r2SCAN run on Ba2Pt [Pnma], (101) surface finished: work function = 2.40 eV
r2SCAN run on silver indium tin oxide (AgIn15Sn16O56) [R-3, no. 148] finished: net magnetic moment = 0.00 μB/atom
r2SCAN run on Na3B3Te2O12 [Ia-3d, no. 230] finished: shear modulus = 120 GPa, Young's modulus = 295 GPa
r2SCAN run on intermetallic Sr3AcAl8 [Pmma, no. 51] (remark: the magnetic order is undecided) finished: net magnetic moment = 0.07 μB/atom
the study of a defect in HSE06 (with r2SCAN+rVV10's lattice and size correction) run on ZrSi3S8 [P21, no. 4], substitutional F on the S site finished: F's donor level below the conduction-band bottom, by HSE06 = 0.10 eV, defect's deepest level by HSE06, from the nearer band edge = 0.10 eV
B3LYP run on Rh15(B6AsO18)(BO3)10 [R-3, no. 148] finished: computed band gap with spin-orbit coupling = 3.05 eV, density = 5.71 g/cm³, energy above competing phases = 23 meV/atom
r2SCAN run on Sc8InSe6S6 [Pm] finished: bulk modulus = 43 GPa
PBEsol run on TaPtGa [F-43m] finished: shear modulus = 75 GPa, Young's modulus = 200 GPa
r2SCAN run on Mn2FeRh4Pb [Pmmn] finished: formation energy = -0.32 eV/atom
HSE06 run on niobium rhenium oxide (NbReO6) [P21/m, no. 11] finished: computed least direct gap = 2.17 eV
r2SCANh run on Hf24(CN)CN29 [P1, no. 1] finished: computed band gap = 1.73 eV
r2SCAN run on BaCa7N4Br4 [R3m] finished: electronic permittivity by r2SCAN = 4.62
r2SCAN run on GeSi4C5 [P21, no. 4] finished: net magnetic moment = 0.00 μB/atom
HSE06 run on aluminum vanadium oxide (AlVO4) [Cmcm, no. 63] finished: computed band gap = 4.75 eV
r2SCAN run on strontium cerium oxide (SrCe2O4) [I-42d, no. 122], neutral Sr vacancy finished: change of the net moment by a vacancy = -2 μB
r2SCAN run on intermetallic Ni2Pd4Cu3In3 (118) surface [I4/mmm, no. 139], without spin polarization finished: surface energy = 1.43 J/m2